DFT results

Ru→Rh substitution (Ru in place of Rh) at the Σ3 (112)[1$\bar{1}$0] symmetric tilt GB in CsCl-structure RhAl (substituting on the most compressed Rh site, one solute atom per 0.87 nm²) was studied in DFT (r2SCAN) (remark: not checked against measurements), where its segregation energy relative to a substitutional site in bulk RhAl (negative = favorable segregation) equals 0.16 eV.